{"compound": "Cu2CdSiSSe3", "space_group": "Cm", "system": "substitutional chlorine impurity at the sulfur site, 1-in-4 replacement", "method": "HSE06", "remark": "doubtful: it includes the strain energy of another functional's geometry", "substitution energy E_sub [eV]": 1.71}
{"compound": "Co2AsO4Cl", "space_group": "P21/m", "system": "substitutional germanium impurity at the arsenic site, 1-in-4 replacement", "method": "r2SCAN", "substitution energy E_sub [eV]": -0.31}
{"compound": "chalcopyrite MgGeP2", "system": "substitutional beryllium impurity at the magnesium site, 1-in-10 replacement", "method": "MS1", "remark": "doubtful: it includes the strain energy of another functional's geometry", "substitution energy E_sub [eV]": 0.70}
{"compound": "C14 TaCo2", "space_group": "P63/mmc", "system": "substitutional hafnium impurity at the cobalt site (site 1 of 2), 1-in-24 replacement", "method": "PET-OMat-S (machine-learned potential)", "substitution energy E_sub [eV]": 0.62}
{"compound": "B-Nb2O5", "space_group": "C2/c", "system": "Ga substituting for Nb, 1 in 8", "method": "r²SCAN+rVV10", "remark": "doubtful: it includes the strain energy of another functional's geometry", "substitution energy E_sub [eV]": 7.57}
{"compound": "PbAt2", "space_group": "C2/m", "system": "substitutional iodine impurity at the astatine site, 1-in-24 replacement", "method": "HSE06", "remark": "doubtful: it includes the strain energy of another functional's geometry", "substitution energy E_sub [eV]": 0.24}
{"compound": "BiGaTeO6", "space_group": "P312", "system": "substitutional aluminum impurity at the gallium site, 1-in-6 replacement", "method": "r²SCAN-L", "remark": "doubtful: it includes the strain energy of another functional's geometry", "substitution energy E_sub [eV]": -3.07}
{"compound": "ordered In0.5Al0.5Sb", "space_group": "R3m", "system": "substitutional lead impurity at the indium site, biaxially strained by -1% in the (0001) plane ({111} in cubic notation), substituted fraction 1/7", "method": "r²SCAN+rVV10", "remark": "doubtful: it includes the strain energy of another functional's geometry", "substitution energy E_sub [eV]": 1.10}
{"compound": "Pb4Sn3S2Te5", "space_group": "P1", "system": "substitutional lithium impurity at the tin site (next to 3 S and 3 Te), 1-in-6 replacement", "method": "BLYP", "remark": "doubtful: it includes the strain energy of another functional's geometry", "substitution energy E_sub [eV]": -0.97}
{"compound": "Ta5Te2", "system": "Sb substituting for Ta (next to 13 Ta and 1 Te) in a sheet, 1 in 20", "method": "MS0", "remark": "doubtful: it includes the strain energy of another functional's geometry", "substitution energy E_sub [eV]": 0.33}
{"compound": "La2PtNi4Sb3", "space_group": "C222", "system": "substitutional cadmium impurity at the antimony site (5-fold site), 1-in-9 replacement", "method": "MACE-MPA-0 (machine-learned potential)", "substitution energy E_sub [eV]": 1.64}
{"compound": "Mg2VO4", "space_group": "Fd-3m", "system": "substitutional arsenic impurity at the oxygen site, 1-in-16 replacement", "method": "HSE06", "remark": "doubtful: it includes the strain energy of another functional's geometry", "substitution energy E_sub [eV]": 7.17}